With PET-OMat-S (machine-learned potential), we obtain for Ti₄AgC₂Sb in P6̄m2 a formation energy from the elements of -0.59 eV atom⁻¹.